Calculated properties

tetragonal SbSe3 [P4/mmm, No. 123] (using the AgSe3 cell parameters) was studied in PET-OMAD-S (machine-learned potential), where its VRH shear modulus G equals 15.92 GPa, its VRH-averaged elastic modulus E equals 45.08 GPa, its elastic tensor component C11 equals 218.2 GPa, its elastic tensor component C12 equals 81.87 GPa, its elastic tensor component C13 equals 48.53 GPa and its elastic tensor component C33 equals 95.00 GPa.
monoclinic Al6P3As2Sb [Cm, No. 8] was studied in MACE-MPA-0+D3(BJ) (machine-learned potential), where its Debye temperature from elastic constants equals 407.1 K.